First-principles data

- Al (Fm-3m), Co-O pair (Co on Al's site and interstitial O), 108-site supercell, 2.10 Å apart, sharing no host neighbours, O beside 3 Al: DFT-r2SCAN minimum O-Al distance 1.82 angstrom